Computed values

| compound | system | functional | remark | initial-state contribution to the O 1s binding energy shift from the average over O atoms in the defect-free film [eV] | initial-state O 1s core-level binding energy shift relative to the same atom in the defect-free structure [eV] |
|---|---|---|---|---|---|
| low-density amorphous structure of InGaZnO4 at 5.24 grams per cubic centimetre | O atom (neighbours Zn at 2.08 Å (which has 4 O), In at 2.16 Å (5 O), In at 2.17 Å (3 O), In at 2.28 Å (6 O); 3.81 Å from the defect) at an O vacancy holding one H (charge -1; as H on metal; the missing O was bonded to 2 In, 1 Ga and 1 Zn; nearest metals Zn at 1.8 Å, Ga at 1.9 Å, In at 2.0 Å, In at 2.6 Å and In at 3.8 Å) | DFT-r2SCAN | not checked against measurements; a learned potential made the glass; it may ionize in a larger cell; metals trap two of the electrons, and in HSE06 such forms are almost never as stable as charge +1; without the cell's charged background, about 0.2 eV higher per unit of positive charge; with the core hole its sign may differ | -0.24 | -0.47 |